Simulation summary

Q: What does DFT-r2SCAN give for an N vacancy near the interface of Al2O3 on Al0.25Ga0.75N(0001) (6.1 Å into the Al0.25Ga0.75N from interface 2, the N face, (000-1), of Al0.25Ga0.75N against Al2O3, at a site bonded to 4 Ga) (remark: one site in one model; a metastable level in HSE06; the same calculation in HSE06 missed its lab check)?
A: The transition level above valence band of Al0.25Ga0.75N (+2/+1) is 0.43 eV, the transition level above valence band of Al0.25Ga0.75N (+1/0) is 2.69 eV and the transition level above valence band of Al0.25Ga0.75N (0/-1) is 2.78 eV.

Q: What does HISS give for a Ga vacancy near the interface of Si3N4 on the polar faces of Al0.25Ga0.75N (3.2 Å into the Al0.25Ga0.75N from interface 1, the metal face, (0001), of Al0.25Ga0.75N against Si3N4, at a site bonded to 4 N) (remark: one site in one model; the defect moves or rebonds away from this site; the same calculation in HSE06 missed its lab check)?
A: The transition level above valence band of Al0.25Ga0.75N (+4/+3) is 0.61 eV and the transition level above valence band of Al0.25Ga0.75N (+3/0) is 1.21 eV.

Q: What does TASK give for a substitutional S on the site of a threefold N with three Ga neighbours, near an interface of SiO$_2$ on polar Al$_{0.25}$Ga$_{0.75}$N (1.1 Å into the Al0.25Ga0.75N from interface 2, the N face, (000-1), of Al0.25Ga0.75N against SiO2) (remark: one site in one model; a metastable level in HSE06; the carrier is trapped on other atoms nearby; the same calculation in HSE06 missed its lab check)?
A: The transition level above valence band of Al0.25Ga0.75N (+1/0) is 0.03 eV.